DFT results

an As vacancy near the interface of Al2O3 on cation-terminated In0.5Ga0.5As(001) (2.0 Å into the In0.5Ga0.5As from interface 1, the upper cation-terminated (001) face of In0.5Ga0.5As against Al2O3) was studied in r2SCAN meta-GGA (remark: one site in one model; one charge is only metastable; the same calculation in HSE06 missed its lab check), where its +3/+2 trap level above the In0.5Ga0.5As valence band edge equals -0.05 eV.